At the AK13 level, CuGe2O5 (P-1, triclinic) (on the lattice of CdGe2O5) shows a largest on-site spin moment of 0.676 μ_B.
According to LAK, MnNF (Pmn21, orthorhombic) (at 8 GPa) has a largest on-site spin moment of 2.565 μ_B.
According to r²SCAN, MgV2O5 (Cmcm) (+2.4% uniaxial strain along [001]) has a largest on-site spin moment of 1.025 μ_B, a strain energy Es of 2.282 meV per atom and a uniaxial normal stress (compression negative) of 2.582 GPa.
According to GGA-PBEsol, Cr2Co3Cu (P4/mmm) (remark: doubtful) has a largest on-site spin moment of 0.329 μ_B.
According to r²SCAN, SrTi2V2O9 (P1, triclinic) has a largest on-site spin moment of 1.010 μ_B.
According to LDA, BaNiTe2O8 (R-3, rhombohedral) has a largest on-site spin moment of 1.447 μ_B.
At the PBEsol+U level, Tb3Ga5O12 (Ia-3d, cubic) shows a largest on-site spin moment of 5.892 μ_B.
At the GGA-PBEsol level, Ni2GeO4 (Fd-3m) (at 7.5 GPa) shows a largest on-site spin moment of 1.533 μ_B and a median energy of optical transitions of 4.519 eV. In experiments on Ni2GeO4 (cubic, Fd-3m) at ambient pressure, the ordered moment is 2.2 μB (for Ni, 4.2 K).